Simulation summary

Sr7Zr8Sn(BO3)16 in R-3 (window: 50 80) was studied in HSE06, where its HSE06-calculated position of the strongest infrared absorption line in the range 50 to 80 cm⁻¹ equals 52 cm-1, its integrated intensity of the most intense IR peak in the 50–80 cm⁻¹ region calculated with HSE06 equals 224 km/mol per formula unit, its total IR intensity per unit volume between 50 and 80 cm⁻¹ (HSE06) equals 0.23 km/mol per Å³, its strength of the dominant infrared absorption band in the 50–80 cm⁻¹ window normalised to the summed band strength of the whole spectrum, from the HSE06 hybrid functional equals 0.00 % and its HSE06 maximum zone-center phonon frequency without the non-analytical term correction equals 1394 cm-1.